DFT results

* TaV3Se8 (P-6m2): r²SCAN+rVV10 bulk modulus 44 GPa
* La2Pt6GaB (I4mm): DFT (r2SCAN) calculated band gap with spin-orbit coupling 0.00 eV
* Rb2TlBr5 (I4mm): r²SCAN+rVV10 nearest neighbours (Tl–Br) 2.59 Å, nearest neighbours (Rb–Br) 3.66 Å
* Ag2Au2Zn3 (C2/m): DFT (r2SCAN) shear modulus 27.2 GPa, Young's modulus 75.4 GPa, Poisson ratio 0.39, density 12 g/cm³, hydrostatic bulk modulus 111 GPa, universal anisotropy index 1.7
* TiGe2O6 (C2/c): DFT (r2SCAN) electron density of states mass 4.0 m_e, effective density of conduction states at 300 K 2e+20 per cm³, distance to the next conduction band 0.03 eV, hole mass 3.2 m_e, hole density of states mass 4.3 m_e, effective density of valence states at 300 K 2.3e+20 per cm³
* Sr2Ag4In5 (Fmmm): DFT (r2SCAN) states at the Fermi level per eV per atom of its element (Sr 4d) 0.37, states at the Fermi level per eV per atom of its element (Ag 4d) 0.051, states at the Fermi level per eV per atom of its element (In 5s) 0.075, states at the Fermi level per eV per atom of its element (In 5p) 0.44
* ordered W0.5Mo0.5Cr (P4/mmm): DFT (r2SCAN) states at the Fermi level per eV per atom of its element (W 5d) 0.25, states at the Fermi level per eV per atom of its element (Mo 4d) 0.30, states at the Fermi level per eV per atom of its element (Cr 3d) 0.53
* RbErTe4 (P4/nbm): r²SCAN+rVV10 volume 34.5 Å³/atom